Computed values

| Formula | Space group | Theory | Unit-cell edge length a [angstrom] | Lattice parameter c [angstrom] | measured |
|---|---|---|---|---|---|
| 1T-HfSe2 | P-3m1 | PBE+D3(BJ) | 3.716 | 6.066 | a = 3.744 Å (CdI2 type) |